Simulation summary

formula & symmetry & method & result & experiment \\
\hline
germanium disulfide-II & - & r2SCAN+rVV10 & bulk elastic modulus 27 GPa & GeS2 (amorphous): bulk modulus 13.5 GPa \\
KTaSb2O6 & Pa-3 & r2SCAN+U & ρ 5.48 g/cm³; formation energy with respect to competing phases 49 meV atom⁻¹ & - \\
Ag2Mg2CdSe4 & R-3m & r2SCAN+rVV10 & ρ 6.06 g/cm³; cohesion energy 3.25 eV/atom & - \\
CuAmO2 & R-3m & r2SCAN+U & total magnetic moment per atom 0.00 Bohr magnetons per atom & - \\